DFT results

Crystal, Space group, Case, Theory, Atomic volume [Å^3/atom]
Sn3Na2ON2, "Cm, monoclinic", -, r2SCAN+rVV10, 19.4
PdBaSe, "Cmcm, orthorhombic", -, r2SCAN, 27.9
NaSnP, R3m, -, r2SCAN+rVV10, 25.5
Zr4TaGe3, I4/mcm, -, r2SCAN, 18.9
Co2Ni5, C2/c, -, r2SCAN, 10.6
AlNb3C2, "P-3m1, trigonal", -, LDA, 12.8
Ti13Mo6N21, P-31m, -, r2SCAN, 9.9
MgSeO4·2H2O, "I-43d, cubic", -, r2SCAN, 9.9
rubidium metatitanate (Rb2TiO3), "P-1, triclinic", -, r2SCAN, 20.2
TaKSeS, "P6_3mc, hexagonal", nonmagnetic calculation, r2SCAN+rVV10, 20.9
Mg2TeS, "Pnma, orthorhombic", -, r2SCAN, 27.5
AgIn7Ge7O28S, "P1, triclinic", -, r2SCAN, 13.0